[HSE06] Au2CdSiS3Te [Cm]: computed energy band gap = 1.0 eV
[HSE03] Cr2AuSe4 [Fd-3m]: computed energy band gap = 0.0 eV
[DD-r²SCANH] rhombohedral KLiNb₂Se₆ [R3]: computed energy band gap = 1.2 eV
[PBEsol+DMFT] Al3Mo2Cu [P4/mmm]: computed energy band gap = 0.0 eV
[PBEsol] rhombohedral Ba₄AgAu₂Bi [R-3m]: computed energy band gap = 0.0 eV
[DD-RSH-CAM] triclinic C₄H₁₂Cl₆O₄Ta₂ [P-1]: computed energy band gap = 6.5 eV
[SOGGA] cubic Ni₃AuO [Pm-3m]: computed energy band gap = 0.0 eV
[r²SCANh] tetragonal CuMn₂InTe₄ [I-42m]: computed energy band gap = 1.9 eV
[HSE06] tetragonal ScPt₆Ag [P4/mmm], biaxial ε_∥ = -0.8%, (001) plane: computed energy band gap = 0.0 eV
[HSE06] In5N4P [I-4m2]: computed energy band gap = 0.0 eV
[HSE06] orthorhombic Rh₂Ni₇ [Fmmm] (remark: doubtful: the cell isn't fully relaxed): computed energy band gap = 0.0 eV
[HSE12s] ReAu3Cu [C2/c], -3% biaxial strain in the (100) plane: computed energy band gap = 0.0 eV
[r²SCAN+SOC] tetragonal Ti₆CoPt [I4/mmm], biaxial ε_∥ = +1%, (001) plane: computed energy band gap = 0.0 eV
[MN12-SX] tetragonal Ba₅Bi₂OTe [P4/mmm]: computed energy band gap = 1.0 eV
[HISS] triclinic BaAu₂SnTe₃Se [P1]: computed energy band gap = 1.5 eV
[HSE06] tetragonal BaYbFe₄O₇ [I-4] (remark: 4f levels left out): computed energy band gap = 0.9 eV